Calculated properties

According to r²SCAN, the (010) surface of Y2OsC2 (space group Pnma) has a surface energy of 1.35 J/m2.
According to r²SCAN, the (0001) surface of Cd7Pb2 (space group R-3m) has a surface energy of 0.40 J/m2.
According to r²SCAN, the (11$\bar{2}$1) As2 Ge1 Hf3 Ru3 surface (space group P$\bar{6}$2m) has a surface energy of 1.50 J/m2.
At the r²SCAN level, the (010) Co2 In1 Tb2 surface (space group Cmmm) shows a surface energy of 1.12 J/m2.
At the r²SCAN level, the (1$\bar{1}$1) Co1 Ni7 Si8 surface (space group P$\bar{1}$) (NM calculation) shows a surface energy of 1.91 J/m2.
According to r²SCAN, the (11$\bar{2}$0) Cr1 Mo7 surface (space group R$\bar{3}$m) has a surface energy of 2.93 J/m2.
At the r²SCAN level, the (01-12) surface of K4Zr5O12 (space group P-3m1) shows a surface energy of 1.10 J/m2.
According to r²SCAN, the (001) B1 Cl1 Gd4 O7 surface (space group P2$_{1}$/c) has a surface energy of 0.92 J/m2.
According to r²SCAN, the (01$\bar{1}$5) N2 Sc1 Ti2 surface (space group R$\bar{3}$m) has a surface energy of 1.64 J/m2.
According to r²SCAN, the (102) Fe3 Mn1 surface (space group P4/mmm) has a surface energy of 2.31 J/m2.
According to PBEsol, the (103) N1 Ti1 Zr2 surface (space group Immm) has a surface energy of 1.84 J/m2.
According to r2SCAN+rVV10, the (010) surface of Pb4MnSn11Te16 (space group Cm) has a surface energy of 0.47 J/m2.
According to r²SCAN, the (10$\bar{1}$7) C3 Cr2 Ta2 surface (space group R$\bar{3}$m) has a surface energy of 1.76 J/m2.
At the r²SCAN level, the (10$\bar{1}$4) calcite-type vanadium(III) borate surface shows a surface energy of 1.04 J/m2.
At the r²SCAN level, the (111) surface of Zn3Ta2O8 (space group C2/c) shows a surface energy of 0.90 J/m2.
According to r²SCAN, the (100) Ag3 Ge5 P6 surface (space group I$\bar{4}$3m) has a surface energy of 1.05 J/m2.
At the r²SCAN level, the (110) Co1 Mn3 Sc2 surface (space group Cmcm) shows a surface energy of 1.60 J/m2.
According to r²SCAN, the (211) Ni3 Si4 surface (space group Pnma) (NM calculation) has a surface energy of 1.30 J/m2.
According to r2SCAN+rVV10, the (101) S1 Sb2 Se2 surface (space group Pnma) has a surface energy of 0.30 J/m2.
According to r²SCAN, the (201) In2 N1 Ti6 surface (space group P4/mmm) has a surface energy of 1.88 J/m2.
At the r²SCAN level, the (100) half-Heusler VCoSb surface shows a surface energy of 1.44 J/m2.
At the r²SCAN level, the (100) Al2 Mg3 surface (space group P4$_{1}$32) shows a surface energy of 0.85 J/m2.
At the r2SCAN+rVV10 level, the (101) Ag1 Bi3 surface (space group Imm2) (remark: perhaps lowered by a distortion) shows a surface energy of 0.50 J/m2.
According to r²SCAN, the (130) In1 K1 Se3 Zn1 surface (space group Cmcm) has a surface energy of 0.25 J/m2.
At the r²SCAN level, the (001) surface of Y2Si (space group Cmcm) shows a surface energy of 1.18 J/m2.
According to r2SCAN+rVV10, the (21$\bar{3}$0) Sc4 Se3 Tl1 surface (space group P6$_{3}$/mmc) (remark: perhaps lowered by a distortion) has a surface energy of 1.04 J/m2.
At the r²SCAN level, the (221) surface of Nb6OsAl (space group Pm-3) shows a surface energy of 2.72 J/m2.
At the r²SCAN level, the (001) surface of PrBi7Zr6O24 (space group P1) shows a surface energy of 0.78 J/m2.
At the r²SCAN level, the (112) Ni1 Zn1 Zr4 surface (space group I422) (NM calculation) shows a surface energy of 1.72 J/m2.
According to r2SCAN+rVV10, the (120) orthorhombic lithium indium disulfide surface has a surface energy of 0.64 J/m2.
According to r²SCAN, the (112) cadmium(II) chromate surface (space group Cmcm) (NM calculation) has a surface energy of 0.45 J/m2.
At the r2SCAN+D4 level, the (01-12) surface of Li4F3 (space group R-3m) (remark: perhaps lowered by a distortion) shows a surface energy of 0.57 J/m2.